bare W(110), reaction HfCl4 → HfCl3* + Cl* at a full inhibitor layer of HCOOH (bound by HCOOH → CHO2* + ½ H2; 7.4 per nm²), less one molecule per cell,, 1.48 nm² cell, gas at 10 Pa | transition-state theory on optB88-vdW//r2SCAN+rVV10 (remark: not checked against measurements; with estimated vibrations) | Arrhenius activation energy of the reaction from the adsorbed state (250 °C): 1.09 eV | log10 of the rate constant of the reaction from the adsorbed state in s⁻¹ (250 °C): 2.6 | log10 of the reverse rate constant in s⁻¹ (250 °C): 11.9 | log10 of the forward rate per site in s⁻¹, ignoring the reverse reaction (250 °C): 2.6
clean Ru(0001), reaction Hf(OiPr)4 → C12H27HfO4* + H* (by C-H scission; Hf(OiPr)4 = tetraisopropoxohafnium) at a full inhibitor layer of (dimethylamino)trimethylsilane (bound by SiMe3(NMe2) → SiC5H14N* + ½ H2; 1.9 per nm²), in-plane cell area 1.57 nm², pressure of the gas 10 Pa | transition-state theory on r2SCAN+rVV10 (remark: not checked against measurements; an unconfirmed saddle; the inhibitors move aside, over an unknown barrier; with estimated vibrations) | Arrhenius activation energy of the reaction from the adsorbed state (250 °C): 0.17 eV | log10 of the prefactor of the reaction from the adsorbed state in s⁻¹ (250 °C): 11.4 | log10 of the rate constant of the reaction from the adsorbed state in s⁻¹ (250 °C): 9.8 | log10 of the reverse rate constant in s⁻¹ (250 °C): 7.9 | log10 of the reaction probability per collision (250 °C): -7.1